{"formula": "MoReS₄", "sg": "Pmma", "case": "2D slab, 1 layer", "xc": "LDA+SOC", "electronic density of states near the Fermi level (within about 0.2 eV) [states/eV per atom]": 0.498}
{"formula": "(100) Ru₂NiSi₆ surface", "sg": "Immm", "case": "7.7 Å film", "xc": "GGA-PBE", "electronic density of states near the Fermi level (within about 0.2 eV) [states/eV per atom]": 0.414}
{"formula": "(100) Cu3Ti-type Cu₃Sn surface", "case": "4.3 Å film", "xc": "GGA-PBE", "remark": "doubtful", "electronic density of states near the Fermi level (within about 0.2 eV) [states/eV per atom]": 0.459}
{"formula": "(001) AgCu₂Sn surface", "sg": "Cmcm", "case": "4.4 Å film", "xc": "BLYP", "electronic density of states near the Fermi level (within about 0.2 eV) [states/eV per atom]": 0.507}
{"formula": "(110) B2 PdAl surface", "case": "6.5 Å film", "xc": "LDA (VWN)", "electronic density of states near the Fermi level (within about 0.2 eV) [states/eV per atom]": 0.429}
{"formula": "(111) Te surface", "sg": "Pm3̄m", "case": "14.5 Å film", "xc": "DFT-LDA", "remark": "doubtful", "electronic density of states near the Fermi level (within about 0.2 eV) [states/eV per atom]": 0.518}
{"formula": "Hf₂MnCo", "sg": "P4/mmm", "xc": "LDA (VWN)", "electronic density of states near the Fermi level (within about 0.2 eV) [states/eV per atom]": 0.574, "mean magnitude of the group velocity on the Fermi surface [10⁵ m/s]": 2.741}
{"formula": "(001) B1 GdN surface", "case": "4.9 Å film", "xc": "GGA-PBEsol", "electronic density of states near the Fermi level (within about 0.2 eV) [states/eV per atom]": 0.020, "DOS spin polarization near E_F [%]": 91.37, "maximum atom-resolved spin moment [μB]": 6.797}